Simulation summary

rev-vdW-DF2 gives Sn₃S₃Se₂Te in P3m1 (biaxially strained by -0.8% in the (0001) plane) a strain energy per atom of 1.333 meV atom⁻¹ and an avg. in-plane stress (+ = tension) of -0.927 GPa.